Computed values

At the r2SCAN level, In3GaAlSb5 in R3m (+4.5% shear strain between [0001] and [1-100]) shows an E(ε) − E(0) of 4.587 meV/atom and a τ of 0.985 GPa.
At the GFN1-xTB (tight binding) level, rhombohedral MoS2 (+3% strain along [11-20], no Poisson relaxation) (remark: doubtful: it relaxed to a cell whose proportions differ from the given one's by over 8%) shows an E(ε) − E(0) of 7.001 meV/atom and a σ_uniaxial (tensile > 0) of 4.061 GPa.
At the PET-MAD-S 1.6 (machine-learned potential) level, TaNbBi2 in Pmm2 (+2% biaxial strain in the (010) plane) shows an E(ε) − E(0) of 8.679 meV/atom and a mean in-plane stress σ_∥ (positive = tensile) of 2.937 GPa.
At the optB88-vdW level, SnGeSe4 in No. 12 ((100) biaxial strain, ε = +1.5%) shows an E(ε) − E(0) of 3.052 meV/atom and a mean in-plane stress σ_∥ (positive = tensile) of 1.141 GPa.
At the rVV10 level, the indium gallium sulfide InGaS3 in No. 36 ((010) biaxial strain, ε = -0.75%) shows an E(ε) − E(0) of 0.969 meV/atom and a mean in-plane stress σ_∥ (positive = tensile) of -0.900 GPa.
According to AM05, SrCaNI in No. 164 ((0001) biaxial strain, ε = -0.5%) has an E(ε) − E(0) of 0.446 meV/atom and a mean in-plane stress σ_∥ (positive = tensile) of -0.597 GPa.
At the rVV10 level, InGaSSe in P63mc (+1.5% shear strain between [1-100] and [0001]) shows an E(ε) − E(0) of 0.141 meV/atom and a τ of 0.114 GPa.
According to r2SCAN+rVV10+SOC, the lithium tantalum oxide Li7TaO6 in No. 146 ((0001) biaxial strain, ε = +1.2%) has an E(ε) − E(0) of 1.527 meV/atom and a mean in-plane stress σ_∥ (positive = tensile) of 2.205 GPa.
According to PET-OMAD-S+D3(BJ) (machine-learned potential), In2Ga4NP4As in No. 1 ((100) biaxial strain, ε = +0.5%) has an E(ε) − E(0) of 0.443 meV/atom and a mean in-plane stress σ_∥ (positive = tensile) of 0.701 GPa.
At the PET-MAD-S 1.6+D3(BJ) (machine-learned potential) level, BSi2P in No. 122 (+2.4% strain applied along the [100] axis) shows an E(ε) − E(0) of 4.441 meV/atom and a σ_uniaxial (tensile > 0) of 3.976 GPa.
At the PBEsol level, ZB InP ((110) biaxial strain, ε = -1.5%) shows an E(ε) − E(0) of 4.683 meV/atom and a mean in-plane stress σ_∥ (positive = tensile) of -1.966 GPa.
According to PET-MAD-S 1.6 (machine-learned potential), intermetallic MgAg2Al2 in No. 12 (under biaxial strain of +3.6% in the (001) plane, other dimensions fixed) has an E(ε) − E(0) of 26.85 meV/atom and a mean in-plane stress σ_∥ (positive = tensile) of 6.220 GPa.
At the PBEsol level, the thallium vanadium selenide Tl3VSe4 in No. 217 ((111) biaxial strain, ε = +1.5%) shows an E(ε) − E(0) of 0.929 meV/atom and a mean in-plane stress σ_∥ (positive = tensile) of 0.370 GPa.
At the rigid-ion Morse (force field) level, ZrSiO4 in No. 141 (under biaxial strain of +2% in the (110) plane, other dimensions fixed) shows an E(ε) − E(0) of 14.40 meV/atom and a mean in-plane stress σ_∥ (positive = tensile) of 10.06 GPa.
At the vdW-DF-cx level, the potassium silver fluoride KAgF2 in No. 194 (under biaxial strain of +3% in the (11-20) plane, other dimensions fixed) shows an E(ε) − E(0) of 9.065 meV/atom and a mean in-plane stress σ_∥ (positive = tensile) of 2.755 GPa.
At the LDA level, the magnesium zinc oxide MgZnO2 in No. 123 (+0.5% strain applied along the [110] axis) shows an E(ε) − E(0) of 0.132 meV/atom and a σ_uniaxial (tensile > 0) of 1.095 GPa.
At the PET-OMAD-S (machine-learned potential) level, the mercury zinc telluride HgZn2Te3 in No. 156 (sheared by +3.6% between the [1-100] and [11-20] axes) shows an E(ε) − E(0) of 2.379 meV/atom and a τ of 0.704 GPa.
According to GFN1-xTB (tight binding), the tin silicide SnSi3 in No. 160 ((0001) biaxial strain, ε = +0.8%) has an E(ε) − E(0) of 1.275 meV/atom and a mean in-plane stress σ_∥ (positive = tensile) of 1.059 GPa.
According to PBEsol, RbScGeCl6 in No. 149 (under biaxial strain of -2.25% in the (10-10) plane, other dimensions fixed) (remark: doubtful: two programs disagree under PBEsol) has an E(ε) − E(0) of 3.514 meV/atom.
At the PET-OMAD-S (machine-learned potential) level, intermetallic BaSrAgBi in No. 216 ((111) biaxial strain, ε = +1.5%) shows an E(ε) − E(0) of 2.583 meV/atom and a mean in-plane stress σ_∥ (positive = tensile) of 0.820 GPa.
At the MACE-MPA-0 (machine-learned potential) level, the titanium nickel palladium germanide Ti3NiPd2Ge3 in No. 38 (+1.5% strain applied along the [100] axis) shows an E(ε) − E(0) of 1.223 meV/atom and a σ_uniaxial (tensile > 0) of 1.759 GPa.
At the PET-MAD-S 1.6+D3(BJ) (machine-learned potential) level, 1T-HfSe2 in P-3m1 (-0.8% uniaxial strain along [1-100]) shows an E(ε) − E(0) of 0.591 meV/atom and a σ_uniaxial (tensile > 0) of -0.931 GPa.
At the rVV10 level, the hafnium zirconium tin selenide Hf2ZrSnSe8 in No. 156 (sheared by +2.4% between the [11-20] and [0001] axes) shows an E(ε) − E(0) of 0.452 meV/atom and a τ of 0.230 GPa.
According to SCAN+rVV10, Au2AsPO8 in No. 5 (+3.6% strain applied along the [010] axis) (remark: doubtful: it relaxed to a cell whose proportions differ from the given one's by over 8%) has an E(ε) − E(0) of 0.141 meV/atom and a σ_uniaxial (tensile > 0) of 0.095 GPa.
At the SevenNet-l3i5 (machine-learned potential) level, B2 PdIn (-1.6% strain applied along the [110] axis) shows an E(ε) − E(0) of 0.174 meV/atom and a σ_uniaxial (tensile > 0) of -0.244 GPa.
According to PBEsol, Si4C3Ge in P-43m (+3% biaxial strain in the (001) plane) has an E(ε) − E(0) of 19.79 meV/atom and a mean in-plane stress σ_∥ (positive = tensile) of 8.198 GPa.
According to PET-MAD-S 1.6 (machine-learned potential), the calcium copper zinc phosphide Ca3Cu2Zn2P4 in No. 164 (-1.5% strain applied along the [0001] axis) has an E(ε) − E(0) of 1.289 meV/atom and a σ_uniaxial (tensile > 0) of -1.476 GPa.
According to PBEsol, the gallium aluminum nitride Ga3AlN4 in No. 121 (-4.5% strain applied along the [001] axis) has an E(ε) − E(0) of 11.09 meV/atom and a σ_uniaxial (tensile > 0) of -6.542 GPa.
According to BLYP, the potassium hafnium hydride K2HfH6 in No. 189 ((0001) biaxial strain, ε = +1.5%) has an E(ε) − E(0) of 1.322 meV/atom and a mean in-plane stress σ_∥ (positive = tensile) of 1.171 GPa.
According to r2SCAN+D3(BJ), wurtzite BP ((10-10) biaxial strain, ε = +0.5%) has an E(ε) − E(0) of 0.782 meV/atom and a mean in-plane stress σ_∥ (positive = tensile) of 2.345 GPa.
According to r2SCAN, GaAl5P5As in No. 8 (under biaxial strain of +2% in the (001) plane, other dimensions fixed) has an E(ε) − E(0) of 10.76 meV/atom and a mean in-plane stress σ_∥ (positive = tensile) of 3.960 GPa.
According to PBEsol, Ba3Lu4O9 in R3 (+1.5% uniaxial strain along [1-100], other dimensions held) has an E(ε) − E(0) of 2.278 meV/atom and a σ_uniaxial (tensile > 0) of 3.035 GPa.